Simulation summary

Calculations on Ca2NiMoO6 in P-1 with r2SCAN+U yield a density of 4.28 g cm⁻³ and an energy relative to competing phases of 123 meV/atom.

With r2SCAN+U+rVV10, we obtain for manganous fluoride in Pa-3, cubic a modulus of elasticity in shear of 39 GPa and an E of 105 GPa. Measurements on MnF2 (rutile, P42/mnm) find a shear modulus of 31.65 GPa (300 K, Hill average of single-crystal constants, pulse ultrasonic).

With r²SCAN, we obtain for Ba2O5Rh (001) in Pnma, orthorhombic a surface energy σ of 0.44 J/m2.

With r²SCAN, we obtain for Mg5B2 in P-6m2 a volume per atom of 16.7 Å³/atom.

With r²SCAN, we obtain for La5O12Ta2 in C2/m, monoclinic a volume per atom of 15.6 Å³/atom.

With HSE, we obtain for AcAlO3 in Pm-3m, cubic a calculated min. direct gap of 5.59 eV.

Calculations on FeY in R-3m, rhombohedral with r²SCAN yield a formation energy per atom of 0.14 eV per atom.

Calculations on CaO6P2Ti in P-3m1, trigonal with r2SCAN+U yield a volume per atom of 14.6 Å³/atom.

Calculations on Ca4ScAsS4 in P4/nmm with r²SCAN yield a modulus of elasticity in shear of 47 GPa and an E of 113 GPa.

Calculations on Cd4Co2Li2NaS8Tl in P-3m1, trigonal with HSE yield a calculated min. direct gap of 2.53 eV.

Calculations on MoO7WZr in P-1, triclinic with r2SCAN+rVV10 yield a volume per atom of 11.8 Å³/atom.

With r²SCAN, we obtain for barium iron arsenide in I4/mmm, tetragonal a total magnetic moment per atom of 0.00 μB per atom.